Computed values

ωB97M-V/SMD//B3LYP-D4 with no outer waters run on aqueous species InBr(H₂O)₅²⁺, octahedral, singlet finished: In–Br Wiberg BO = 0.82, lowest In–O(H2O) WBI = 0.29, maximum indium–water bond order (Wiberg) = 0.30